Calculated properties

Task: estimate the DFT-PBEsol result for HfZr3S8 [Cmmm].
Answer: density 5.042 g cm⁻³, nearest-neighbor distance averaged over all atoms 2.618 angstrom, unit cell dimension a 8.072 angstrom, lattice parameter b 12.46 angstrom, length of lattice vector c 4.641 angstrom and avg. NN distance at the S site (4 neighbors) 2.677 angstrom